Computed values

We ran hybrid DFT (HSE06) on Ag substituting for Pt in PtS (P42/mmc) (1 in 16) (remark: doubtful: it includes the strain energy of another functional's geometry) and found that its substitution energy E_sub is 1.80 eV.

When As on the Se site (site 3 of 4) in Mo3Se8Ti (Pmm2) (1 out of 16) is calculated with rVV10, the substitution energy E_sub is 1.34 eV.